DFT results

DFT-PBEsol run on hafnium nitride (Fm3̄m, No. 225), O randomly substituted for N, defect-to-lattice-site ratio 2.9:100, corresponding to 6% of the nitrogen positions finished: DOS at EF = 0.29 states/(eV atom)
r2SCAN + T-matrix and Boltzmann transport run on cubic boron arsenide, substitutional F impurity at the As site (F_As), neutral, F relaxed off-center, defect concentration 1 × 10²⁰ cm⁻³ (remark: this method missed its lab check) finished: phonon thermal conductivity at 300 K with the defect's mass mismatch but unchanged force constants = 239 W m-1 K-1, phonon thermal conductivity at 300 K with defect-induced force-constant changes but no mass difference = 93.3 W m-1 K-1
LAK on r2SCAN geometries run on amorphous In-Ga-Zn oxide (In:Ga:Zn = 1:3:2), O atom (neighbours Ga at 1.79 Å (which has 3 O), Ga at 1.99 Å (5 O), In at 2.14 Å (5 O); 2.1 Å from the defect) at an O vacancy (charge +1; the missing O was bonded to 2 Ga and 1 Zn; nearest metals Zn at 2.0 Å, Ga at 2.3 Å, Ga at 2.4 Å, Ga at 3.0 Å and In at 3.4 Å) (remark: not checked against measurements; a learned potential made the glass; this form is never the stable one in HSE06) finished: isotropic ¹⁷O hyperfine constant a_iso = -74.0 MHz, principal value of A(¹⁷O) with the smallest magnitude = -61.0 MHz, principal ¹⁷O HFCC (middle in magnitude) = -62.0 MHz, largest-magnitude principal component of the oxygen-17 hyperfine interaction = -101 MHz
r2SCAN+rVV10 run on bare α-Al2O3(0001), etch step *Al + *OH + HCl(g) → *Al-Cl + H2O(g) (HCl turning OH into H2O; once the site has reacted with 1 HCl), 1.37 nm² cell (remark: not checked against measurements) finished: pre-reaction adsorption energy, negative for a bound state = -0.93 eV, ΔEr from isolated reactants to desorbed products = 0.65 eV, final-state energy before desorption, relative to the separated reactants = -0.93 eV, product desorption energy = 1.58 eV
transition-state theory on HSE06-D3(BJ)//r2SCAN+rVV10 run on amorphous Si3N4 with 4.3 NH2 and 4.3 NH per nm², reaction N-H* + HfCl4 → N-HfCl3* + HCl at a full inhibitor layer of acetylacetone (enol) (bound by Hacac + NH2* → C5H7O2* + NH3; 3.4 per nm²), less one molecule per cell,, 1.16 nm² cell, gas at 10 Pa (remark: not checked against measurements; from a constrained structure, not a true saddle; its edge-sharing tetrahedra may be unusually reactive; one patch of a glass that a learned potential made; the slab has a lower form; with estimated vibrations) finished: activation energy of the reaction from the adsorbed state, from the local Arrhenius slope at 250 °C = 1.27 eV, log10 of the forward rate constant from the adsorbed state (s⁻¹) at 250 °C = 0.9, log10 of the fraction of impinging molecules that react at 250 °C = -6.0
B2GP-PLYP-D3(BJ)//ωB97X-D3(BJ) run on gaseous FeH(CO)4⁺, singlet, cation of: tetracarbonylhydridoiron finished: singlet–triplet electronic energy gap (ET − ES) = 0.36 eV
transition-state theory on optB88-vdW//r2SCAN+rVV10 run on a-HfO₂ with an OH site density of 6.7 sites/nm², reaction O-H* + Hf(NMe2)4 → O-Hf(NMe2)3* + HNMe2 (Hf(NMe2)4 = tetrakis(dimethylamido)hafnium) at a full inhibitor layer of trimethoxy(propyl)silane (bound by Si(nPr)(OMe)3 + H* → SiC5H13O2* + CH4O; 2.5 per nm²), 1.19 nm² periodic slab, gas held at 10 Pa (remark: not checked against measurements; an unconfirmed saddle; one patch of a glass that a learned potential made; with estimated vibrations) finished: log10(net TOF / s⁻¹) at 150 °C, without competing reactions = -26.3, log10(net TOF / s⁻¹) at 250 °C, without competing reactions = -22.3, log10(net TOF / s⁻¹) at 350 °C, without competing reactions = -19.5
ωB97M-V//ωB97X-D3(BJ) run on gaseous RuH2, name: ruthenium dihydride (remark: the singlet is spin-contaminated, so the true gap is probably about twice this) finished: singlet energy relative to the triplet (without ZPE) = 0.32 eV
LC-ωPBE-D3(BJ)/SMD//B3LYP-D4 run on Si-O acid hydrolysis of Si(NHSiH₃)(OSiH₃)(OH)-OSiH₃ (SiON cluster model) by H₃O⁺(aq), associative pathway, 3 additional explicit waters, etchant concentration 1 mol/L (remark: this method missed its lab check) finished: Gibbs energy change ΔG for forming the prereaction complex from the separated reactants at 25 °C = 29.6 kJ/mol, relative Gibbs energy of TS1 (Si-O formation, 25 °C, separated reactants taken as zero) = 50.9 kJ/mol, free energy of intermediate 1 (adduct) at 25 °C with respect to the separated reactants = 27.6 kJ/mol, Gibbs free energy of the second intermediate (adduct) relative to the separated reactants at 25 °C = 40.4 kJ/mol, free energy of the third activated complex (H transfer) relative to the sum of the individual reactant free energies at 25 °C = 47.0 kJ/mol, G_rel of the 3rd intermediate (adduct, T = 25 °C, zero at isolated reactants) = 47.3 kJ/mol
DFT (r2SCAN) run on layered hexagonal (held flat) Zn0.67Mg0.33O with uncompensated vacancies on 6.25% of the O sites, zero stress, one Zn₃₂Mg₁₆O₄₅ special quasirandom structure (SQS) (remark: not checked against measurements) finished: relative energy with respect to the wurtzite phase = 69.1 meV per formula unit
PBE0-D3(BJ) run on gaseous TiI3 finished: molecular dipole moment = 0.00 D, HOMO eigenvalue = -7.61 eV, computed HOMO-LUMO gap = 4.33 eV, ZPE = 5.9 kJ/mol, standard molar entropy at 298 K = 382 J/(mol K)
hybrid DFT (HSE06) run on HZO (Cmmm, No. 65), substitutional Gd impurity at the Zr site (Gd_Zr) (remark: a lower state may be missing; a further charge may be stable; not checked against measurements) finished: highest stable defect charge state = 1 e, minimum stable charge state = -1 e
r2SCAN+rVV10//rev-vdW-DF2 run on reaction Cu(iPr-amd)* → Cu* + iPr-amd* on Al-terminated θ-CuAl2(001) precovered with 21.9 Cu per nm², 1.83 nm² cell, iPr-amd: N,N'-diisopropylacetamidinate (remark: the same calculation in rev-vdW-DF2 missed its lab check on clean surfaces' barriers; the surface itself rearranges; the layer rearranges into a lower form than its reference; the saddle has no imaginary mode on a rigid slab; counts from the reactant's rearranged layer; the layer is metastable) finished: activation energy (Ea) relative to the adsorbed reactant state = 0.19 eV
LDA on r2SCAN+rVV10 geometries run on N vacancy at the 180° domain wall on (101̄0) in wurtzite AlN, IDB* zigzag wall, q = +3, 93 Å² of wall per defect (remark: not checked against measurements; uncorrected for its images' field, which can attract the wall) finished: defect binding energy at the domain wall, where positive values favor binding = 0.543 eV, absolute energy difference between the two domains = 0.000 eV
DFT (r2SCAN) run on magnesium oxide, substitutional Pt impurity at the Mg site (Pt_Mg), defect charge of +2 finished: on-site IFC of Pt (isotropic) = 43.9 eV/Å²
DFT-PBEsol run on wurtzite Al0.67Sc0.33N with Ga on 16.7% of the cation sites, (0001) film at -3% biaxial strain, one quasi-random Al24Sc16Ga8N48 cell, uniform polarization reversal through the layered hexagonal structure (remark: not checked against measurements) finished: activation barrier for ferroelectric switching = 455.6 meV per formula unit, energy difference between the reversed and initial states at fixed dopant positions = 1.1 meV per formula unit
LAK on r2SCAN geometries run on amorphous In-Ga-Zn oxide (In:Ga:Zn = 2:1:2), O atom (bonded to 2 In and 2 Zn at 1.92 to 2.20 Å), defect-free, quenched sample 1 (remark: such values missed their lab check; a learned potential made the glass) finished: oxygen-17 quadrupolar coupling C_Q = 3.26 MHz
HSE06 (relaxed in HSE06) run on O-site N dopant in low-density a-InGaZnO₄ (4.75 g/cc), on a fourfold-coordinated O site with Zn (1.95, 2.00, 2.05 Å) and In (2.06 Å) neighbors in the pristine host (remark: a learned potential made the glass; not checked against measurements, and a related check on crystals missed; one site in one model) finished: effective U parameter (correlation energy) = -0.16 eV
ωB97M-V//ωB97X-D3(BJ) run on gaseous GeH3(NiPr2), name: (diisopropylamino)germane finished: ΔE_relax (cation, neutral geometry → cation geometry) = -0.43 eV
DFT (r2SCAN) run on Fd-3m Ge with [P_Ge] = 1.4×10²¹ cm⁻³ (3.12% of lattice sites), neutral dopants on a regular lattice, r2SCAN cell of the dopant-free crystal (remark: not checked against measurements; rough, as the carriers share unlike valleys) finished: computed lattice-strain contribution to the doping-induced band gap change = -0.007 eV
r2SCAN+rVV10 on rev-vdW-DF2 geometries run on bare anatase TiO2(101), ordered monolayer of the thiol C11H22S (R-SH → RS* + H*, R = undec-10-enyl, H* on a surface anion) (remark: not checked against measurements; a small difference, which magnifies errors; at one density or more, protons moved, so the layer isn't quite the equation's product) finished: energy change per molecule added on taking the packing density from 2.58 to 3.45 per nm² (negative if energy is released) = -1.4 eV, energy change per molecule added on taking the packing density from 3.45 to 5.17 per nm² (negative if energy is released) = -1.7 eV
PBEsol ΔSCF on r2SCAN+rVV10 geometries run on CoSi₂(111) (bare, Si-Co-Si termination), F atom (bonded to Si of the surface) of reacted WF6 (split into F5W (on Co and Si) and F (on Si)), adsorbate coverage of 0.91 per nm² (remark: its lab check passed, but had no case like this; other products may be lower) finished: F 1s XPS peak position on a Fermi-referenced binding-energy scale calibrated with one measured line = 684.56 eV
ωB97X-D3(BJ) run on reactant complex of the gas-phase reaction HfCp2Cl2 + Si(OH)(NH2)3 → Hf(OSi(NH2)3)Cp2Cl + HCl, singlet; second reactant: a molecular model of a silanol on nitride; surface modeled: silicon nitride finished: hydrogen–chlorine distance for the bond that the reaction forms = 2.30 Å, Mayer bond order of the H–Cl bond formed in the reaction = 0.09
r2SCAN+rVV10//rev-vdW-DF2 run on C2 dissociation (C2* → 2 C*) over Ru(0001) (remark: not checked against measurements) finished: ΔE_rxn (species adsorbed separately) = -0.87 eV
r2SCAN-D4//rev-vdW-DF2 run on solid Al2(C6H12NO)2(Me)4 (C6H12NO has SMILES CC([O-])=NC(C)(C)C), molecular crystal, space group C2 (remark: the same calculation in rev-vdW-DF2 missed its lab check on differences between like compounds; melting and decomposition are ignored; this method overstates metal-organics' vapor pressures, on average over tenfold) finished: common logarithm of the equilibrium vapor pressure in Pa at 25 °C = 0.4, common logarithm of the equilibrium vapor pressure in Pa at 75 °C = 2.8, common logarithm of the equilibrium vapor pressure in Pa at 125 °C = 4.5, sublimation point at 1 Torr = 333 K
r2SCAN+rVV10 run on supported Fe_5 cluster on bare TiN(100), most stable flat-lying geometry finished: minimum Fe–Fe distance within the cluster = 2.38 Å, d_min(N_surf) = 1.87 Å, total Bader charge of the cluster = 0.30 e, net Hirshfeld spin moment of the cluster = 15.9 μB, cluster–substrate binding energy excluding the relaxation of the detached cluster (positive = bound) = 8.82 eV
rev-vdW-DF2 run on CH₂NH₂ adsorbate on Cu(111) (remark: this method missed its lab check) finished: formation energy relative to CH₄(g), NH₃(g) and H₂(g) = 1.34 eV
DFT (r2SCAN) run on tungstenite (tungsten disulfide) (P6₃/mmc, No. 194), substitutional Ta impurity at the W site (Ta_W), 2H polytype, at the measured lattice, charge -1, atom: S with 2 W at 2.41 Å and 1 Ta at 2.44 Å, 2.4 Å from the defect finished: ground-state q_Bader(S) = -0.75 e, S Bader charge variation ΔQ with respect to the perfect lattice = -0.07 e
dielectric-dependent range-separated hybrid r2SCAN run on La substitutional at the Mo site of freestanding single-layer 2H-MoS₂ (remark: such values missed their lab check) finished: trap level Et − Ev (+/0) = 0.37 eV, trap depth Ec − Et (+/0) = 2.38 eV, (+1/0) charge transition level relative to the vacuum level = -6.29 eV, trap level Et − Ev (0/-) = 1.40 eV, trap depth Ec − Et (0/-) = 1.36 eV, (0/-1) charge transition level relative to the vacuum level = -5.26 eV
ωB97M-V//ωB97X-D3(BJ) run on gas-phase ligand exchange Ir(MeCp)(chd) + AlH3 → IrH(chd) + AlH2(MeCp), chd: 1,3-cyclohexadiene finished: Eckart-barrier tunneling enhancement factor at the highest saddle point at 100 °C = 1, Eckart-barrier tunneling enhancement factor at the highest saddle point at 200 °C = 1, Eckart-barrier tunneling enhancement factor at the highest saddle point at 300 °C = 1, Eckart-barrier tunneling enhancement factor at the highest saddle point at 400 °C = 1
one-shot HSE06 on r2SCAN+rVV10 orbitals and geometries run on T-phase (P42/nmc) ZrO₂ (110) film with 8 layers of metal ions and vacuum on both sides, reference cell for hkl: 3.6 × 3.6 × 5.2 Å, adsorbate loading per face: 2 H₂O per 26 Å² (remark: not checked against measurements) finished: energy measured from the monoclinic (P21/c) bulk and a reservoir of free H₂O at 0 K = 73.3 meV per cation, E(parent bulk) − E(monoclinic P21/c bulk) = 96.6 meV per cation
ωB97M-V/SMD//B3LYP-D4 run on Ge-H cleavage in GeH₂(GeH₃)-H by F⁻ (Ge cluster model, aqueous), 3 additional explicit water molecules, 1 M etchant, direct pathway without adduct formation (remark: this method missed its lab check; ωB97M-V's barriers for Ge and SiGe are far above those from measured etch rates) finished: ΔE‡_elec(gas) contribution to ΔG‡ (25 °C) = 75.5 kJ/mol, continuum solvation contribution to the Gibbs energy of activation at 25 °C = 47.4 kJ/mol, contribution of the zero-point energy change to the free energy of activation at 25 °C = -0.6 kJ/mol, thermal enthalpy contribution to the Gibbs free energy of activation at 25 °C = -1.7 kJ/mol, entropy term (-TΔS) of the free energy barrier at 25 °C = 55.2 kJ/mol